We ran r²SCAN on BaCu₃Ga₂ in C2/m and found that its imaginary dielectric function ε2 (interband only) at 0.5 eV is 76, its imaginary dielectric function ε2 (interband only) at 0.75 eV is 53, its imaginary dielectric function ε2 (interband only) at 1 eV is 39, its imaginary dielectric function ε2 (interband only) at 1.25 eV is 22, its imaginary dielectric function ε2 (interband only) at 1.5 eV is 15 and its imaginary dielectric function ε2 (interband only) at 2 eV is 12. We ran r²SCAN on C₆FeFr₂MgN₆ in Fm3̄m and found that its electric field gradient asymmetry η at the nitrogen nucleus is 0.00, its magnitude of the N quadrupole coupling constant is 3.00 MHz and its position of the highest-frequency peak in the nitrogen NQR spectrum is 2.25 MHz. When RbNa2Np3S8 in Cm is calculated with r2SCAN+rVV10 shifted to the HSE06 gap, the 589 nm refractive index along an indicatrix axis inclined at 6° to a is 1.99, the refractive index at 589 nm for light polarized nearly perpendicular to the ab plane is 2.23 and the b-axis refractive index at 589 nm is 2.45. We ran r²SCAN on Ga₄La₃Sc₄ in Immm and found that its dNN(Ga–Ga) is 2.79 angstrom, its closest Sc–Ga contact distance is 2.86 angstrom and its closest La–Ga contact distance is 3.24 angstrom. When Cl₆LiPbU in P3̄1c is calculated with r2SCAN+U, the closest Li–Cl contact distance is 2.60 angstrom, the closest U–Cl contact distance is 2.77 angstrom and the closest Pb–Cl contact distance is 2.91 angstrom. When NS₃Se₄Y₈ in R3̄m is calculated with r²SCAN, the reflectance at a wavelength of 450 nm is 19 %, the reflectance at a wavelength of 550 nm is 51 %, the reflectance at a wavelength of 633 nm is 61 % and the reflectance at a wavelength of 650 nm is 62 %. We ran r²SCAN on BaCaF₆Mg in P3̄1c and found that its bulk elastic modulus is 58 GPa. When Cu₃Ga₂Ti₃ in Pmmm is calculated with r²SCAN, the dNN(Cu–Cu) is 2.60 angstrom, the closest Ti–Ga contact distance is 2.61 angstrom and the closest Ti–Cu contact distance is 2.62 angstrom. We ran r2SCAN+rVV10 on As₂La₄SeSi in P2/m and found that its theoretical electronic band gap is 0.00 eV. When HfZrCu3 in Cmcm is calculated with r²SCAN, the PDOS(EF) of hafnium 5d orbitals per eV per atom of Hf is 1.14, the PDOS(EF) of zirconium 4d orbitals per eV per atom of Zr is 1.09 and the PDOS(EF) of copper 3d orbitals per eV per atom of Cu is 0.12. When AgRbSe₃Zr in P2₁/m is calculated with r2SCAN+rVV10, the b-axis electron effective mass is 0.39 m₀, the electron effective mass at 4° from the normal to the bc plane is 1.3 m₀ and the electron effective mass in a direction tilted 4 degrees from the c axis is 3.5 m₀. We ran r²SCAN on La₃O₈PuRb₃ in R3̄m and found that its μ_Pu is 3.57 μB.